the Zr<sub>4</sub>N (110) surface in Cmce (film 5.6 angstroms in thickness) was studied in LDA (remark: doubtful: it includes the strain energy of another functional's geometry), where its surface formation energy equals 2.35 J m⁻².
Within GGA-PBEsol, the (11-20) surface of TiCrAlC in P-6m2 (4.4 Å film) is found to have a surface formation energy of 2.62 J m⁻².
Within PET-OMAD-S (machine-learned potential), the MgZn<sub>3</sub>SeTe<sub>3</sub> (010) surface in Cm (film 10.7 angstroms in thickness) is found to have a surface formation energy of 0.27 J m⁻².
Within CHGNet 0.3.0 (machine-learned potential), the Co<sub>2</sub>B (100) surface in I4/mcm (film 7.4 angstroms in thickness) is found to have a surface formation energy of 2.14 J m⁻².
the MgScHf (100) surface in P4/nmm (film 6.3 angstroms in thickness) was studied in PET-OMat-S (machine-learned potential), where its surface formation energy equals 1.25 J m⁻².
the VCr<sub>3</sub> (001) surface in Cmcm (film 6.0 angstroms in thickness) was studied in PET-OMat-S (machine-learned potential), where its surface formation energy equals 3.11 J m⁻².
the RuRh<sub>2</sub>NiAl<sub>4</sub> (110) surface in P4mm (film 8.4 angstroms in thickness) was studied in r2SCAN+rVV10, where its surface formation energy equals 2.37 J m⁻².
The (100) surface of K2PdS2 in Immm (9.0 Å film) was studied in GGA-PBEsol, where its surface formation energy equals 0.91 J m⁻².
Within HSE06, the SrPt<sub>2</sub>Ge (10-10) surface in P6<sub>3</sub>/mmc (film 3.8 angstroms in thickness) (remark: doubtful: it includes the strain energy of another functional's geometry) is found to have a surface formation energy of 1.44 J m⁻².
the TaRuSi (010) surface in Pnma (film 5.8 angstroms in thickness) was studied in optB88-vdW (remark: doubtful: it includes the strain energy of another functional's geometry), where its surface formation energy equals 2.95 J m⁻².
The (001) surface of Sc5Bi4Se in I4/mmm (14.6 Å film) was studied in HISS (remark: doubtful: it includes the strain energy of another functional's geometry), where its surface formation energy equals 0.54 J m⁻².
Within r²SCAN, the Sc<sub>4</sub>Zr (110) surface in I4/m (film 5.1 angstroms in thickness) is found to have a surface formation energy of 1.40 J m⁻².
Within HSE06, the Ba<sub>2</sub>Ag<sub>3</sub>In<sub>6</sub> (10-10) surface in P-62m (film 22.3 angstroms in thickness) (remark: doubtful: it includes the strain energy of another functional's geometry) is found to have a surface formation energy of 0.60 J m⁻².
Within GGA-PBEsol, the (11-20) surface of Hf6ZrTi2 in P6/mmm (9.7 Å film) is found to have a surface formation energy of 1.92 J m⁻².
the Cu<sub>3</sub>In (0001) surface in P6<sub>3</sub>/mmc (film 10.7 angstroms in thickness) was studied in PET-OMat-S (machine-learned potential), where its surface formation energy equals 1.05 J m⁻².
The (100) surface of Mn4RhCo3 in I4/mmm (4.0 Å film) was studied in PET-OMat-S (machine-learned potential), where its surface formation energy equals 2.32 J m⁻².
The (010) surface of MgZn2SSe2 in Imm2 (10.0 Å film) was studied in GGA-PBEsol, where its surface formation energy equals 0.49 J m⁻².
The (010) surface of TlHfS2F in P21/m (7.3 Å film) was studied in SevenNet-l3i5 (machine-learned potential), where its surface formation energy equals 0.32 J m⁻².
Within HSE06, the Ni<sub>2</sub>AgCuIn<sub>8</sub> (110) surface in P422 (film 4.6 angstroms in thickness) (remark: doubtful: it includes the strain energy of another functional's geometry) is found to have a surface formation energy of 0.66 J m⁻².
the Sc<sub>2</sub>CuGa<sub>2</sub> (010) surface in C2/m (film 8.2 angstroms in thickness) was studied in PET-OMat-S (machine-learned potential), where its surface formation energy equals 1.41 J m⁻².
the CaPtGa<sub>2</sub> (001) surface in Cmcm (film 10.4 angstroms in thickness) was studied in HSE06 (remark: doubtful: it includes the strain energy of another functional's geometry), where its surface formation energy equals 1.12 J m⁻².
Within GGA-PBEsol, the BiSO<sub>3</sub>F (010) surface in P2<sub>1</sub>/m (film 14.2 angstroms in thickness) is found to have a surface formation energy of 0.25 J m⁻².
Within GGA-PBEsol, the LiBa<sub>2</sub>CuP<sub>2</sub> (11-20) surface in P-6m2 (film 4.3 angstroms in thickness) is found to have a surface formation energy of 0.61 J m⁻².
The (010) surface of WAlO4 in Cmmm (13.3 Å film) was studied in GGA-PBEsol, where its surface formation energy equals 0.86 J m⁻².
the SnGe<sub>2</sub>Se<sub>2</sub>Te (110) surface in Cmc2<sub>1</sub> (film 11.4 angstroms in thickness) was studied in r²SCAN, where its surface formation energy equals 0.08 J m⁻².
the MgZnGa (110) surface in C2/m (film 11.1 angstroms in thickness) was studied in r²SCAN, where its surface formation energy equals 1.02 J m⁻².
the TlFeBr<sub>4</sub> (001) surface in Pnna (film 15.2 angstroms in thickness) was studied in LDA (remark: not the ground state; doubtful: it includes the strain energy of another functional's geometry), where its surface formation energy equals 0.13 J m⁻².
Within HSE06, the RhPt (001) surface in P4/nmm (film 7.7 angstroms in thickness) (remark: doubtful: it includes the strain energy of another functional's geometry) is found to have a surface formation energy of 1.77 J m⁻².
Within HISS, the MgCdZnSe<sub>3</sub> (10-10) surface in P6<sub>3</sub>mc (film 3.6 angstroms in thickness) (remark: doubtful: it includes the strain energy of another functional's geometry) is found to have a surface formation energy of 0.30 J m⁻².
the IrZnGa (10-10) surface in P-62m (film 20.5 angstroms in thickness) was studied in HSE06 (remark: doubtful: it includes the strain energy of another functional's geometry), where its surface formation energy equals 1.47 J m⁻².
The (10-10) surface of ZrMoN2 in P31m (15.1 Å film) was studied in r²SCAN, where its surface formation energy equals 3.11 J m⁻².
Within GGA-PBEsol, the Tl<sub>2</sub>ZnSnSe<sub>4</sub> (100) surface in I-42m (film 12.0 angstroms in thickness) is found to have a surface formation energy of 0.20 J m⁻².